First-principles data

compound & symmetry & case & theory & remark & result \\
\hline
LiCd$_2$InTe$_4$ & #82 & - & HSE06+D3 & - & mean atomic volume 32.0 Å^3/atom \\
Y$_3$Ge$_5$Br & #59 & - & r2SCAN+rVV10 & - & mean atomic volume 21.9 Å^3/atom \\
CsNd$_2$CuSe$_4$ & #63 & - & HSE06 & 4f levels left out & calculated smallest valence-to-conduction band separation at the same k-point 1.80 eV; calculated fundamental gap including spin–orbit effects 1.67 eV \\
AgMg$_3$Te$_4$ & #215 & - & r2SCAN & - & magnetization M 0.00 μB/atom \\
Zr$_6$GeSb & #81 & - & r2SCAN & - & heat of formation -0.58 eV atom⁻¹ \\
Y$_2$Rh$_2$Si & #15 & - & r2SCAN & - & calculated density 7.03 g/cm^3; ΔE vs. competing phases 45 meV/atom; cohesive energy 5.75 eV atom⁻¹; DOS at the Fermi level 0.65 per eV per atom \\
Cs5Y6CuSe6S6 & P321 & - & r2SCAN+rVV10 & - & heat of formation -1.99 eV atom⁻¹ \\
α-Ta2C & P-3m1 & (01-12) surface & r2SCAN & - & work function Φ 3.71 eV \\
Zn$_4$PS$_2$Br & #82 & - & the study of doping limits (r2SCAN, against HSE06's band edges) & - & p-type Fermi level limit above E$_v$ 1.17 eV; n-type doping limit below the conduction band minimum 1.18 eV; lower of the two doping limits, each measured into the gap from its band edge 1.17 eV \\
Cs$_2$HfSBr$_4$ & #123 & - & HSE06 & - & calculated bandgap energy 3.41 eV \\
Ti$_{47}$VCoGe$_{47}$ & #6 & - & r2SCAN & - & heat of formation -0.61 eV atom⁻¹ \\
HfV$_{11}$O$_{18}$ & #1 & - & r2SCAN & - & mean atomic volume 10.2 Å^3/atom \\